DFT results

Sb on Zr's site in amorphous Ru50Zr50, mean over sites | RPBE on r2SCAN geometries (remark: the same calculation in r2SCAN missed its lab check; a learned potential made the glass; only 1 site gave a value; sites were chosen for an easy hop of the host's atom) | ΔE_a vs Zr self-diffusion, vacancy hop (barrier difference − binding) -0.33 eV